Calculated properties

Ge_Rh at the Σ5 (310)[001] STGB of CsCl-type RhAl (substituting for Rh 1.3 Å from the boundary plane, one solute atom per 0.84 nm²) was studied in r²SCAN (remark: not checked against measurements), where its E_seg relative to a substitutional site in bulk RhAl (negative if bound) equals -2.24 eV.
Ti substituting for Al at the coincidence interface of RhAl(110) with O-terminated α-quartz SiO2(0001) (one solute atom per 1.25 nm², matched at 10:6 surface cells, rotated by 0°, SiO2 strained by 0.9% and -1.1%) was studied in r²SCAN (remark: not checked against measurements; an idealized interface, with no sites tried inside the SiO2; the partner has distorted), where its lowest segregation energy, referenced to a substitutional site in bulk RhAl (negative values favour segregation) equals -0.88 eV.